Computed values

Calculations on monoclinic CoO5Si2 in P21 with r2SCANh yield a band gap by r2SCANh of 4.06 eV and an excess of the least direct gap over the band gap by r2SCANh of 0.03 eV.
Calculations on tetragonal Cl5MnRb2 in P4/mmm with r2SCANh yield a band gap by r2SCANh of 1.90 eV and an excess of the least direct gap over the band gap by r2SCANh of 0.04 eV.
With r2SCANh, we obtain for tetragonal MnO4Sr2 in I4/mmm a band gap by r2SCANh of 2.05 eV and an excess of the least direct gap over the band gap by r2SCANh of 0.00 eV.
Calculations on Sr2FeOsO6 in I4/m with r2SCANh yield a band gap by r2SCANh of 1.68 eV and an excess of the least direct gap over the band gap by r2SCANh of 0.29 eV.